Simulation summary

Compound; Symmetry; System; Method; N(E) within ~0.2 eV of E_F [states/eV per atom]
MoTiTa; P3m1, trigonal; in the TaWMo lattice; AM05; 1.138